DFT results

Ni3Co3Ru2Ta2Ti2 [#160], 1/1 SL | MACE-MPA-0 (machine-learned potential) | bulk modulus B: 214 GPa